DFT results

## In2BN3 (#36)
PBE results
remark: doubtful: it includes the strain energy of another functional's geometry
mixing energy relative to InN and BN in the P63mc structure: 226.4 meV atom⁻¹